Calculated properties

Calculations on Mo at the (20-21)[1-210] symmetric tilt grain boundary in hcp Ru (substituting for Ru 1.3 Å from the boundary plane, one solute atom per 0.72 nm²) with r2SCAN (remark: this method missed its lab check) yield a segregation energy ΔE_seg from a bulk Ru substitutional site (negative if bound) of -0.01 eV.

Calculations on a Ga atom (bonded to 4 O at 1.83 to 1.92 Å) in melt-quenched amorphous InGaZnO4 (quench rate 3 K/ps) (sample 8, generated by quenching, no defect introduced) with HSE06 on r2SCAN geometries (remark: such values missed their lab check; a learned potential made the glass) yield a ⁷¹Ga NMR quadrupolar coupling parameter C_Q of 13.6 MHz.

With RPBE//r2SCAN+rVV10, we obtain for the etch step *Hf + *OH + HCl(g) → *Hf-Cl + H2O(g) (HCl turning OH into H2O; once the site has reacted with 1 HCl) on clean (-111)-oriented slab of monoclinic HfO2 (in-plane supercell area: 1.31 nm2) (remark: not checked against measurements; other bonds change too) an energy of reaction between the separated reactants and the separated products of 0.01 eV, a most favorable ΔE_r among the sites examined, with reactants and products both at infinite separation of -0.02 eV and a desorption energy (E_des) of the gas-phase product of 0.19 eV.

With HISS, we obtain for the F-H pair (F_{i}–H_{i}) in alpha-quartz SiO2 (spin magnetic moments of 1 and 0 μB in charge states +1 and 0, respectively, metastable in charge state +1) (remark: from an extrapolated curve; such values missed their lab check) a reorganization energy in charge state +1, from the optimized geometry of charge state 0 of 1.52 eV and a dimensionless Huang–Rhys coupling constant S for the defect relaxing in charge state +1 from its charge 0 geometry of 43.

With r2SCAN ΔSCF on r2SCAN+rVV10 geometries, we obtain for a C atom (in C2F3O2; bonded to 2 O and C) of reacted CF3COOH (split into C2F3O2 (on Zr) and H (on O)) on monoclinic ZrO2(-111) hydroxylated to 4.5 bridged OH groups/nm² (adsorbate coverage of 0.75 per nm²) (remark: its lab check passed, but had no case like this; other products may be lower; less sure, as electrons probably drifted into a level that the hole pulls down) a binding energy E_b of the carbon 1s level with respect to the vacuum level of the surface without adsorbates (calibrated to one measured line) of 293.94 eV.

With HSE06 ΔSCF on r2SCAN+rVV10 geometries, we obtain for a Ge atom (in Cl3Ge; bonded to 3 Cl, and to Si of the surface) of reacted GeCl4 (split into Cl3Ge (on Si) and Cl (on Si)) on 2×1-reconstructed Si(100) slab with both atoms of every dimer singly H-terminated (adsorbate coverage of 0.85 per nm²) (remark: its lab check passed, but had no case like this; a 3p hole stands in for the 3d one; other products may be lower) a binding energy E_b of the germanium 3d5/2 level with respect to the vacuum level of the surface without adsorbates (calibrated to one measured line) of 36.13 eV.

With r2SCAN+rVV10, we obtain for a top Al atom (originally bonded to 3 O and 3 F) carrying 3 HCOO (the surface has 3 F fewer) on fluorinated α-Al2O3(0001) with 15.3×10¹⁴ F/cm² (in-plane supercell area: 1.37 nm2) a Bader charge of the Al atom of 2.62 e, a sum of the Bader charges of the ligands of -2.59 e, a displacement of the Al atom away from the surface of 1.81 angstrom, a d_min(Al–surface) of 1.74 angstrom and a number of bonds anchoring the aluminum atom to the surface that remain of 2.

With CCSD(T)//ωB97X-D3(BJ), we obtain for the gas-phase ligand exchange BCl3 + SiH2I2 → BCl2I + SiH2ClI (remark: not checked against measurements) a molar reaction enthalpy Δ_rH at T = 298 K of 12.1 kJ mol⁻¹.

With RPBE, we obtain for a lattice vacancy in fcc Cu (lowest-energy structure on the migration pathway) (remark: the same calculation in PBEsol missed its lab check) a diagonal component of the isotropic elastic dipole tensor, P_11 = P_22 = P_33 (positive for lattice expansion) of -3.0 eV.

With r2SCAN, we obtain for a Zn atom (bonded to 4 O at 1.88 to 2.08 Å) in amorphous gallium-zinc oxide (1:1 Ga:Zn) (sample 1, generated by quenching, no defect introduced) (remark: such values missed their lab check; a learned potential made the glass) a C_Q(⁶⁷Zn) of 37.4 MHz and an electric field gradient asymmetry parameter of 0.55.

Calculations on a surface Ir atom (bonded to 9 Ir, and to O of the adsorbate; 1.2 Å below the adsorbate-free surface's top heavy atom) beside reacted AlMe2(OiPr) (split into C4H10AlO (on Ir and O) and CH3 (on O)) on Ir(111)-(2×2) with 0.25 ML of O in fcc sites (adsorbate coverage of 0.98 per nm²) with r2SCAN on r2SCAN+rVV10 geometries (remark: other products may be lower) yield a Bader charge on Ir in the ground state of 0.17 e and a Bader charge on core-ionised Ir, counting the hole's positive charge of 0.00 e.